Simulation summary

formula	system	functional	bond distance between Cr and the ligand's sulfuryl O [Å]	Cr–O distance to the aqua ligand [Å]
[Cr(SO4)2(H2O)4]⁻ in aqueous solution	octahedral, quartet, ligand bound by 2 sulfuryl O; ligand, in any protonation state: sulfate	B3LYP-D4/C-PCM with no outer waters	1.956	2.019